DFT results

Formula, Method, Calculated lowest direct bandgap [eV]
LiNbO3-type MgO3Sn, r2SCAN, 3.31